Calculations on C54 TiSi2(001) with one adsorbed Cl atom per cell (157 Å² surface cell, with a the shortest axis and c the longest) with PBEsol + Boltzmann transport (remark: the same calculation in r2SCAN missed its lab check on pure metals; the bare face reconstructs in this cell) yield a 1 - p (0 for a specular surface) of 0.440, a direction-averaged (ρ − ρ_bulk)·d per surface of a thick film of 7.26 μΩ cm nm, a Δρ·d per surface, thick-film limit, I ∥ [100] of 7.23 μΩ cm nm, a Δρ·d per surface, thick-film limit, I ∥ [010] of 7.28 μΩ cm nm, a diffuse scattering cross-section per defect, σ_diff of 30.5 Å² and a resistivity-thickness product increment from surface defects, per unit areal density (1 nm⁻²), referenced to the clean surface of 5.03 μΩ cm nm.
Calculations on AsH3/a-InGaZnO4 with 6.9 surface OH groups per nm² (coverage 0.86 per nm², intact) with r²SCAN+rVV10 (remark: one small patch, and a learned potential made the glass; the surface is metastable, as it has a lower form) yield a surface preparation energy (distortion to the adsorption geometry) of 0.06 eV, a molecular deformation energy on adsorption of 0.01 eV, an interaction energy between the distorted adsorbate and distorted surface of -0.52 eV, a non-local van der Waals contribution to the adsorption energy of -0.21 eV, a ΔZPE of adsorption of 0.04 eV and a highest harmonic wavenumber of the adsorbate of 2253 cm^-1.
Calculations on a N substitutional neighboring a Sn substitutional (NSi–SnSi) in Si (in its lowest form at each charge) with DD-r²SCAN yield a (+1/0) CTL above the VBM of 0.61 eV, a shift per unit pressure of the (+1/0) defect level measured from the valence band edge, E_T − E_V of 11 meV/GPa and a linear pressure coefficient of E_CBM − ε(+1/0) of -28 meV/GPa.
With HSE06 (relaxed in HSE06), we obtain for interstitial Cl in amorphous Ga-Zn oxide (Ga:Zn = 1:2) (at a site where it rests at charge -1 as a chloride ion, with Cl bonded to Zn at 2.41 Å, Zn at 2.42 Å, Zn at 2.47 Å, Fermi level at the conduction band minimum, against ½Cl2) (remark: a learned potential made the glass; not checked against measurements; one site in one model) a formation energy of the defect in the -1 charge state of -1.78 eV.
With rev-vdW-DF2, we obtain for surface decomposition of CHC* to C2* + H* on the Si termination of tetragonal-phase WSi2(112) (remark: a much lower path may exist) a length of the breaking C-H bond in the transition state of 1.55 Å, an imaginary frequency of the transition state (magnitude, rigid slab) of 1022 cm^-1, a total net Bader charge of the adsorbed species in the TS geometry of -2.18 e and a zero-point energy contribution to the forward activation barrier of -0.17 eV.
With HSE06 ΔSCF on r²SCAN+rVV10 geometries, we obtain for a C atom (in CH3O3S; bonded to 3 H and S) of the adsorbed product of the step OH* + MeSO3H → O3SMe* + H2O on hydroxylated m-HfO2(-111) slab with 2.3 singly coordinated and 2.3 bridge-bonded OH groups per nm² of surface (coverage 0.76 per nm²) (remark: its lab check passed, but had no case like this; the product may have lower forms) a C 1s binding energy (referenced to the vacuum level of the adsorbate-free surface, calibrated to one measured line) of 291.37 eV.
Calculations on C6* (chain) → CCCC* + C2* on Al/Co-terminated CoAl(110) (chain-C6: a chain of bare carbon atoms) with harmonic transition-state theory on optB88-vdW//rev-vdW-DF2 (remark: the same calculation in rev-vdW-DF2 missed its lab check on barriers; the barrier may be too low, as DFT didn't follow the whole path) yield a log₁₀ of the forward rate constant k_f (s⁻¹) at 200 °C of -4.1, a log₁₀ of the forward rate constant k_f (s⁻¹) at 300 °C of -1.4 and a log₁₀ of the forward rate constant k_f (s⁻¹) at 400 °C of 0.5.
Calculations on Pt3Y5 (space group #193) (r2SCAN structure) with r²SCAN + SOC + Boltzmann transport with a constant mean free path (remark: the same calculation in r2SCAN missed its lab check; the mean Hall coefficient's sign depends on the scattering that is assumed; so anisotropic that a polycrystal's value can lie far from the mean) yield an ordinary R_H at 295 K (H ∥ a, low-field limit, negative if electron-like) of 2.16 ×10⁻¹⁰ m³/C, a 295 K low-field ordinary Hall coefficient (B along c, electrons negative, holes positive) of -13.0 ×10⁻¹⁰ m³/C and a directionally averaged low-field Hall coefficient R_0 at T = 295 K of -2.89 ×10⁻¹⁰ m³/C.
With transition-state theory on HSE06-D3(BJ)//r²SCAN+rVV10, we obtain for tetraisopropoxohafnium adsorbed on a full inhibitor layer of acetic acid (bound by AcOH + NH2* → C2H3O2* + NH3; 4.3 per nm²), less one molecule per cell, on amorphous Si3N4 with 4.3 NH2 and 4.3 NH per nm² (1.16 nm² cell) (remark: not checked against measurements; crowded by its periodic images; one patch of a glass that a learned potential made; the slab has a lower form; with estimated vibrations) an Arrhenius activation energy of molecular desorption at 250 °C of 1.26 eV, a log10(k_des/s⁻¹) for molecular desorption at 150 °C of 8.2, a log10(k_des/s⁻¹) for molecular desorption at 250 °C of 11.1 and a log10(k_des/s⁻¹) for molecular desorption at 350 °C of 13.1.
With r2SCAN, we obtain for hydrogen impurity at the CSL Σ3 (112)[1-10] symmetric tilt boundary in face-centred cubic iridium (one solute atom per 0.72 nm²) (remark: not checked against measurements) a ΔE_FS, interstitial solute from bulk Ir to the cleaved surface, solute not relocated after cleavage (negative if bound) of -1.72 eV.
With HSE06 ΔSCF on r²SCAN+rVV10 geometries, we obtain for a Si atom (in Br3Si; bonded to 3 Br, and to 3 O and Al of the surface) of reacted SiBr4 (split into Br3Si (on Al and O) and Br (on Al)) on bare α-Al2O3(0001) (coverage 0.73 per nm²) (remark: its lab check passed, but had no case like this; other products may be lower) a Si 2p3/2 binding energy (referenced to the vacuum level of the adsorbate-free surface, calibrated to one measured line) of 108.85 eV.
Calculations on the dissociation of adsorbed CH3N(C)CHCH(O)N(CH)CH3 into adsorbed CH3N(C)CH(O)CHN(C)CH3 and H on Co(0001) with r²SCAN+rVV10//rev-vdW-DF2 (remark: not checked against measurements; its magnetic state may differ from rev-vdW-DF2's) yield a reaction energy for separately adsorbed reactants and products of -0.50 eV.